DFT results

1. YSiTe3 [P-31m], Sb substituting for Te, 1 in 18: r2SCAN+D3(BJ) lattice constant a 7.286 Å, lattice parameter c 7.192 Å, average distance from the dopant atom to the nearest neighboring atom 2.529 Å, relative variation of the volume per atom -0.592 %
2. V2W5 [C2/m]: HSE06 hybrid DFT (remark: doubtful: it includes the strain energy of another functional's geometry) heat of formation -0.1 eV atom⁻¹
3. Hf3Ca2O8 [C2/m], (100) facet, 10.5 Å thick layer: HSEsol ionization energy 5.2 eV
4. Mg3Y2SiGe [P-1]: r2SCAN-L (remark: doubtful: it includes the strain energy of another functional's geometry) heat of formation -0.5 eV atom⁻¹
5. AuNi3Zr8 [C222], Pt_Ni (site 1 of 3), 1 of 9 replaced: OFR2 (remark: doubtful: it includes the strain energy of another functional's geometry) substitutional energy -1.5 eV
6. Fe3Al2Si3 [P-1], W substituting for Al (15-fold site), 1 in 8: r2SCAN+rVV10 net μ_spin per cell 3 μB, largest single-site spin moment (m_max) 1.185 μB
7. Al8Mo2W [C2/m], (100) facet, 13.5 Å thick layer: r2SCAN+SOC WF 4.1 eV
8. ordered Zr0.75Ti0.25O2 [I-42m], V_O^0 (3-fold site), 24 atoms per supercell: r2SCAN meta-GGA average outward relaxation of the first-neighbor shell around the defect -0.022 Å, largest host-atom relaxation distance 0.200 Å
9. Ni3V [Pmmn], (100) facet, 8.1 Å thick layer: MEAM (force field) specific surface energy 2.0 J/m^2
10. Mn2Fe [C2/m], (110) surface, 11.7 Å film: DFT (PBEsol) (remark: doubtful) specific surface energy 3.5 J/m^2
11. Sc3AsTe [P21/m], (010) facet, 5.9 Å thick layer: PET-MAD-S 1.6 (machine-learned potential) specific surface energy 1.2 J/m^2
12. Al7Mg2Ba3 [C2/m], Cd_Mg, 1 of 6 replaced: AM05 electronic density of states near the Fermi level (within about 0.4 eV) 0.440 states/eV per atom